First-principles data

wurtzite SiGe in P63mc / r²SCAN (remark: doubtful: it includes the strain energy of another functional's geometry) / energy relative to the I-4m2 phase: -418.2 meV/atom
zinc blende Sn0.5Ge0.5 / PET-MAD-S 1.6 (machine-learned potential) / energy relative to the I-4m2 phase: -266.3 meV/atom